## alpha-cristobalite SiO2 (101) surface carrying 4.9 × 10¹⁴ single silanols/cm², band of the bend of OH bonded to Al and Si (the higher in wavenumber of 2 such; one mode per cell) at the reacting site after the step O-SiMe3* + AlMe3 → O-AlMe2* + SiMe4 (earlier: SiMe3(NMe2) binds at O-H and loses NMe2 as HNMe2), cell area 1.6 nm²
DFT (PBEsol) results
remark: such values missed their lab check in r2SCAN+rVV10; the product may have lower forms
band position (harmonic approximation): 1189 cm-1

## bixbyite In2O3 [Ia-3], interstitial Ni, charge +2, 2 unpaired electrons, no free-carrier scattering, 1e20 defects/cm³
HSE06 (partly with r2SCAN force constants) + T-matrix and Boltzmann transport results
remark: the same calculation in r2SCAN missed its lab check on dopants that give free carriers; the defect's scattering is probably a little low; leaves out scattering by the defect's spin or reorientation
kL (T = 200 K): 17.1 W/mK
kL (T = 400 K): 8.22 W/mK
kL (T = 600 K): 5.72 W/mK

## reaction Rh(C2H4)2(acac)* → Rh(C2H4)(acac)* + C2H4* on Rh(111) precovered with 10.2 O per nm², 1.57 nm² cell, acac: acetylacetonate
r2SCAN+rVV10//rev-vdW-DF2 results
remark: the same calculation in rev-vdW-DF2 missed its lab check on clean surfaces' barriers; the energy of spin polarization is rev-vdW-DF2's; includes a transfer of charge that depends on the cell, and is probably overstated; the slab's lower magnetic state isn't used
activation barrier relative to the adsorbed reactant: 1.16 eV

## iridium monosilicide [Pnma], freestanding 3.14 nm thick membrane with (001) surface orientation, made, 40 atomic planes, both surfaces ending in Si 0.89 Å above the adjacent Ir plane as cut
r2SCAN meta-GGA results
electronic density of states at the Fermi energy, N(EF): 0.358 states/(eV atom)

## cubic SiC (3C, F-43m) with 3.12% of the silicon atoms replaced by oxygen (1.5×10²¹ cm⁻³), periodic array of neutral dopants, at the undoped r2SCAN lattice, lowest competing form, site symmetry 3m
r2SCAN meta-GGA results
remark: not checked against measurements
ΔE relative to the preferred form with site symmetry mm2: 0.43 eV
average first-shell distance around oxygen: 2.003 Å
minimum nearest-neighbour distance of O: 1.502 Å
longest O nearest-neighbor bond length: 2.170 Å
O offset from the regular lattice position: 0.34 Å

## Si–Ge oxidation reaction between HO2⁻ and the Si(GeH3)(SiH3)(OH)–GeH3 molecular cluster model of SiGe in aqueous solution, stepwise oxidative pathway, 1 M etchant, 3 added explicit waters
LC-ωPBE-D3(BJ)/SMD//B3LYP-D4 results
remark: this method missed its lab check; ωB97M-V's barriers for Ge and SiGe are far above those from measured etch rates
Δ‡G at 25 °C (greatest increase from the reactants or any preceding local minimum): 57.3 kJ/mol
common logarithm of the transition-state theory (TST) rate per bond per second in 1 molar etchant at 25 °C: 2.7

## copper [Fm-3m], substitutional Sc dopant
PBEsol on r2SCAN geometries results
remark: not checked against measurements
dissolution energy of Sc, referenced to bulk Sc: -0.19 eV

## N vacancy near the Si3N4/polar-Al0.25Ga0.75N interfaces, 5.0 Å into the amorphous Si3N4 from interface 1, the metal face, (0001), of Al0.25Ga0.75N against Si3N4, total charge +1, reaction: among the atoms of the N vacancy + H2, a step that breaks Si-N, Si-N and H-H and forms H-Si, N-Si, Si-H, Si-H and Si-N
r2SCAN meta-GGA results
remark: one path at one site in one model; a more direct path may be much lower; the top is that of the reactants' approach, before the bond breaks; only H's modes are counted, with one too many at the saddle; not checked against measurements
zero-point energy correction to the forward activation energy, with hydrogen: -0.011 eV
ZPE(TS) − ZPE(initial state), D isotope: -0.007 eV
ZPE correction to the reverse activation energy (H): -0.103 eV
ΔZPE of the reverse barrier with deuterium: -0.073 eV
change in reaction energy due to zero-point energy, for hydrogen: 0.093 eV
ZPE correction to the reaction energy (D): 0.066 eV

## (100)-oriented t-Hf0.5Zr0.5O2 (P42/nmc) between two iridium (110) electrodes shorted together, 8 cation planes thick, ordered alloy, clamped to the polar phase's lattice, pseudocubic indices, fourfold axis in the plane along the polar phase's long axis, fcc Ir strained to fit the film, abrupt single-domain model
LDA on r2SCAN+rVV10 geometries results
remark: the same calculation in HSE06 missed its lab check
mean electron SBH of the two contacts: 1.64 eV
hole injection barrier averaged over the top and bottom electrodes: 2.56 eV

## MgZn7Se8 [F-43m], interstitial Ta, an ordered alloy
r2SCAN with HSE06 band edges results
remark: a lower state may be missing; spin-orbit coupling matters here, and is left out; less sure for a partly filled d or f shell; the host's gap may be too narrow
E(+2/+1) - E_VBM: 1.97 eV
E_CBM - E(+2/+1): 0.53 eV

## ferroelectric Pca2_1 Hf0.5Zr0.5O2(001) film sandwiched between Ta-terminated TaN(111) electrodes under short-circuit conditions, 8 cation planes thick, ordered alloy, rock-salt TaN strained to fit the film, abrupt single-domain model, polarization counted from cubic fluorite, with 1 O added for each outermost cation at its top interface, at the bottom electrode
RPBE on r2SCAN+rVV10 geometries results
remark: the same calculation in r2SCAN+rVV10 missed its lab check; an electrode reconstructed; includes any change in the interface's bonding
change in electron barrier height on polarisation reversal (pointing away from the electrode minus towards it): -0.73 eV

## gallium mononitride, Zn substituting for Ga next to a Ga-site vacancy, charge -1, spin 3/2, about C1 symmetry, nucleus: N with 2 Ga at 1.90 Å and 1 Zn at 1.97 Å, with the most spin
r2SCAN on HSE06 geometries results
¹⁴N quadrupole coupling constant e²qQ/h: 4.06 MHz
net unpaired spin inside the atomic Voronoi polyhedron: 0.809 electrons

## polar o-phase (Pca21) ZrO2 (010) film with 6 layers of metal ions and vacuum on both sides, polar along c, each face carrying 2 NH3 per 27 Å² surface cell
PBEsol on r2SCAN+rVV10 geometries results
remark: not checked against measurements; the bare film is only metastable
average adsorption energy E_ads per NH3 molecule, referenced to the clean slab (negative if favourable): -1.171 eV

## non-crystalline In-Zn oxide of metal composition In:Zn = 1:1, Zn atom (bonded to 4 O; 3.69 Å from the defect) at an O vacancy (charge 0; the missing O was bonded to 1 In and 2 Zn; nearest metals In at 1.2 Å, Zn at 1.8 Å, Zn at 1.8 Å, In at 3.4 Å and Zn at 3.5 Å)
r2SCAN meta-GGA results
remark: such values missed their lab check; a learned potential made the glass
⁶⁷Zn quadrupolar coupling constant C_Q: 17.2 MHz
asymmetry parameter of the nuclear quadrupole interaction: 0.81

## reaction Ru(chd)(CO)3* → Ru(chd)(CO)2* + CO* on Al-terminated RuAl(100) precovered with 1.2 chd per nm², 1.61 nm² cell, chd: 1,3-cyclohexadiene
r2SCAN+rVV10//rev-vdW-DF2 results
remark: the same calculation in rev-vdW-DF2 missed its lab check on clean surfaces' barriers; the saddle has no imaginary mode on a rigid slab; DFT didn't follow the whole path
activation barrier relative to the adsorbed reactant: 0.88 eV

## non-crystalline Ga-Zn oxide of metal composition Ga:Zn = 1:1, Ga atom (neighbours O at 1.83, 1.87, 1.88 and 2.03 Å; nearest metal Zn at 2.89 Å; 2.4 Å from the defect) at interstitial H (charge +1; as a hydroxyl; nearest metals Ga at 2.4 Å, Ga at 2.4 Å, Zn at 2.5 Å, Zn at 2.6 Å and Zn at 2.9 Å)
r2SCAN meta-GGA results
remark: not checked against measurements; a learned potential made the glass; without the cell's charged background, about 0.2 eV higher per unit of positive charge; with the core hole its sign may differ
Ga 1s XPS binding energy shift (initial-state approximation) referenced to the mean of all Ga sites in the defect-free film: 0.61 eV
Ga 1s binding energy shift in the initial-state approximation, relative to the same atom without the defect: 0.70 eV

## hydrolysis of the Si–N bond in the silicon nitride cluster model Si(NH2)3-NH2 by water in aqueous solution, 6 additional explicit water molecules, pure water, associative mechanism
ωB97M-V/C-PCM//B3LYP-D4 results
remark: this method missed its lab check; the change with temperature is unreliable; ωB97M-V's Si-N barriers are far below those from measured etch rates
log₁₀(k_TST/s⁻¹) per bond (pure H₂O, 80 °C): -1.4
log₁₀(k_TST/s⁻¹) per bond (pure H₂O, 160 °C): -0.3

## wet-etch cleavage of the Si-C bond of SiF3-CH2OH by OH⁻ in water (cluster stand-in for an as-deposited or plasma-exposed low-k film), extra explicit waters: 3, etchant: 1 M, mechanism: associative
LC-ωPBE-D3(BJ)/SMD//B3LYP-D4 results
remark: this method missed its lab check
complexation free energy at 25 °C (reactant complex minus separated reactants): 11.7 kJ/mol
Gibbs free energy of the first transition state (Si-O bond formation and H transfer) relative to the separated reactants at 25 °C: 23.3 kJ/mol
G_rel of the intermediate (adduct, 25 °C, separated reactants as reference): -70.7 kJ/mol
ΔG of TS2 relative to the separated reactants (Si–O formation, Si–C cleavage and H transfer, 25 °C): 67.7 kJ/mol
Gibbs free energy of the product complex relative to the separated reactants at 25 °C: -174.3 kJ/mol

## clean monoclinic HfO2(-111) surface, F atom (bonded to 2 Hf of the surface; F-surface Hf 2.04 to 2.53 Å) of the adsorbed product of the step WF5* → WF4* + F* (earlier: WF6 dissociates at its bond to F), θ = 0.76 nm⁻²
r2SCAN ΔSCF on r2SCAN+rVV10 geometries results
remark: not checked against measurements; the product may have lower forms
F 1s binding energy shift relative to F bonded to W in gas-phase WF6: -4.11 eV
initial-state contribution to the fluorine 1s chemical shift from fluorine bonded to tungsten in WF6 vapour: -2.78 eV
final-state effect on the F 1s core-electron binding energy shift from F bonded to W in gaseous WF6: -1.33 eV

## zinc blende GaN co-doped with 6.25% Zn and 2.08% W on the cation sites, unstressed, disorder represented by a single Ga44Zn3WN48 quasirandom cell
r2SCAN+rVV10 results
unit-cell volume per cation site: 22.82 Å^3

## the second intermediate in the aqueous cleavage of the Ge-O bond of Ge(OH)3-OGe(OH)3 (a cluster model of GeO2) by F⁻, 4 further explicit waters, etchant at 1 mol/L, associative path; at this point: adduct
B3LYP-D4/C-PCM results
internuclear distance of the scissile Ge–O bond to the leaving group: 1.947 Å
germanium–fluorine distance in the new bond: 1.854 Å
bond angle between the newly attached and departing groups: 179 °

## bare GaAs(110) following fluorine adsorption, 17.7 × 10¹⁴ cm⁻² F added, 1.35 nm² surface cell
HSE06//r2SCAN+rVV10 results
remark: a rebuilt layer, which a real surface needn't reach; r2SCAN+rVV10 missed its lab check on level shifts
modification-induced vacuum level shift, measured against the potential deep inside the slab: 1.47 eV

## α-Ga2O3 (R-3c) doped with Si on 1.56% of the Ga sites (6.5×10²⁰ cm⁻³), periodic dopants in charge state q = 0, undoped lattice parameters from r2SCAN, w/o SOC
LAK on r2SCAN geometries results
remark: not checked against measurements
Fermi-surface band velocity as a fraction of the undoped band's, corrected for folding by the dopant superlattice: 1
unfolded spectral weight at the Fermi level: 99 %
Si band character at EF: 0.5 %
site-projected band weight at the Fermi surface (replaced atom, before doping): 0.9 %

## gas-phase formation of Ta(CH3S)Br4 and HBr from TaBr5 and CH3SH by protonolysis
ωB97X-D3(BJ) results
ΔS of reaction at 1 bar and 298 K: -13.4 J/(mol K)
ZPE correction to ΔH_rxn: -3.2 kJ/mol